Computed values

Compound	Symmetry	Method	Magnetic moment [μB/atom]
manganese chromium sulfide Mn3CrS4	Pm	r2SCAN+rVV10	0.12